Q: What does MACE-MPA-0 (machine-learned potential) give for Cu2GaBSe4 in #82?
A: The minimum optical phonon frequency ω_min at the Γ point (imaginary modes negative) is 66.26 1/cm.

Task: estimate the DFT (PBEsol) result for a neutral Ge vacancy defect in Sn2CGe in #160 (28-atom cell, from the pure elements).
Answer: defect formation energy -0.62 eV